Formula & System & Theory & Average distance from the silicon atom in the uppermost atomic layer to the host atoms bonded to it [angstrom] & Mean Si–host bond length d$_{avg}$ at a site in the second atomic layer [angstrom] & Average Si–host bond length for Si in the third atomic layer [angstrom] & Mean Si–host nearest-neighbor distance in the fourth atomic layer [angstrom] & Mean Si-host bond distance (Si in the 6th atomic layer) [angstrom] \\
\hline
clean GaSb (110) & neutral Si atom on Sb's site, in-plane supercell area 1.58 nm² & r2SCAN+rVV10 & 2.40 & 2.41 & 2.42 & 2.42 & 2.42 \\